{"formula": "AlIn2(001)", "sg": "C2/c, No. 15", "case": "film thickness 8.9 Å", "xc": "DFT-r2SCAN", "remark": "doubtful", "DOS near EF (about ±0.2 eV) [states/eV per atom]": 0.390}
{"formula": "Rh8Cr", "case": "slab model of the (100) surface, around 8 Å thick, {110} surface in the parent cubic setting, substitutional Au on the outermost Rh sites", "xc": "DFT (LDA)", "DOS near EF (about ±0.2 eV) [states/eV per atom]": 1.050, "max. atomic spin moment ms [Bohr magnetons]": 0.000}
{"formula": "Ag4ZnIn2", "sg": "C2/m", "xc": "DFT-PBEsol", "DOS near EF (about ±0.2 eV) [states/eV per atom]": 0.292, "Voigt–Reuss–Hill shear modulus [GPa]": 27.66, "isotropic Young's modulus in the Voigt–Reuss–Hill (VRH) scheme [GPa]": 75.03, "ν_VRH": 0.356, "longitudinal wave velocity of the polycrystalline aggregate [km s⁻¹]": 3.663, "polycrystalline transverse sound velocity [km s⁻¹]": 1.730}
{"formula": "MgSc2Ge2", "sg": "P4/mbm", "xc": "r²SCAN+D3(BJ)-ATM", "DOS near EF (about ±0.2 eV) [states/eV per atom]": 0.277}